Calculated properties

* InGaZnO4 (amorphous, low density, 5.24 g/cm³), Ga atom (with a share of the trapped electrons; neighbours O at 1.93, 2.02 and 2.05 Å; nearest metal Zn at 2.47 Å; 1.67 Å from the defect) at an O vacancy holding one H (charge -1; as H on metal; the missing O was bonded to 2 Ga and 1 Zn; nearest metals Zn at 1.5 Å, Ga at 1.7 Å, Ga at 2.1 Å, In at 3.3 Å and In at 3.8 Å): HSE06 ΔSCF on r2SCAN geometries (remark: not checked against measurements; a learned potential made the glass; metals trap two of the electrons, and in HSE06 such forms are almost never as stable as charge +1; without the cell's charged background, about 0.2 eV higher per unit of positive charge) core-level Ga 2p binding-energy shift (relative to its element's mean in the defect-free film) -0.55 eV